Compound, Space group, Case, measured, Theory, Remark, Result
Mg3HgSTe3, P3m1, "(11-20) surface, 6.7 Å film", -, PET-MAD-S 1.6 (machine-learned potential), -, E_surf 0.31 J m⁻²
WReO6 (tungsten rhenium oxide), "P4/mmm, no. 123", "neutral vacant oxygen site (Va_O) (next to 2 Re), 32-atom cell", -, DFT-PBE, -, DOS within ~0.4 eV of EF 0.268 states/eV per atom
rock-salt YBi, -, "(001) facet, 12.5 Å film", -, DFT-r2SCAN, doubtful: it includes the strain energy of another functional's geometry, E_surf 0.51 J m⁻²
In4AlGaP6 (indium aluminum gallium phosphide), "P1, no. 1", -, -, DFT-r2SCAN, doubtful: it includes the strain energy of another functional's geometry, ΔE_mix vs. Cm In2GaP3 and Cm In2AlP3 0.454 meV/atom
HfZrSe2Te2, P3m1, -, -, r²SCAN+D3(BJ), -, a 3.875 Å; c-axis length 12.99 Å
SiGe, Pm, "neutral Si-on-Ge antisite (site 3 of 4), 32-atom cell, Ge-rich", -, DFT (LDA), doubtful: it includes the strain energy of another functional's geometry, E_f -0.01 eV
cubic GaN, -, "(110) facet, 11.2 Å film", GaN (P63mc): electron affinity = 4.06 eV (approximate), HSE06@PBE, -, EA 4.04 eV
BaTiSi3O9, P-6c2, "neutral Li interstitial, 28-atom cell", -, PBEsol+U, -, calculated largest gap near EF 2.663 eV; calculated energy gap between occupied and unoccupied states 0.898 eV
half-Heusler ScAuSn, -, -, -, DFT-PBEsol, -, "speed of sound (longitudinal, polycrystalline) 4.309 km/s; S-wave velocity of the polycrystalline material 2.346 km/s; Debye temperature from elastic constants 277.8 K"
InSbSeTe2, "R3m, no. 160", "free-standing 2D crystal, 2 layers", -, PBE+D3(BJ), -, average nearest-neighbor distance 2.902 Å; thickness d from the bottommost to the topmost atom 16.44 Å; average layer-to-layer distance 9.524 Å
Hf2Si3GeN8, "Cm, no. 8", -, -, DFT-PBEsol, -, hole eff. mass (directional harmonic avg.) 0.969 m_e; ΔE_mix vs. R3m HfGe2N4 and R3m HfSi2N4 14.78 meV/atom
wolframite-type ScTaO4, -, "(010) facet, 11.3 Å film", -, DFT-r2SCAN, -, E_surf 1.04 J m⁻²
Cd2Sn3O8 (cadmium tin oxide), "C2/m, no. 12", "(110) facet, 10.9 Å film", -, DFT-r2SCAN, -, average nearest-neighbor distance 2.058 Å; slab thickness between the outermost nuclei 9.821 Å; minimum interatomic distance 1.919 Å
RbKAs2F12, P-1, "Ge substituting for As, 1 in 4", -, DFT-r2SCAN, -, total magnetic moment per cell 1 μ_B; maximum local spin moment 0.154 μ_B
rock-salt HfC, -, "(110) facet, 19.4 Å film", "HfC (phase not stated): mean surface energy = 2.13 J/m² (1723 K, multiphase equilibrium)", PET-MAD-S 1.6 (machine-learned potential), -, E_surf 3.75 J m⁻²
HfSnSiGeO8, "Cmm2, no. 35", -, -, DFT-r2SCAN, -, volume 10.4 Å^3/atom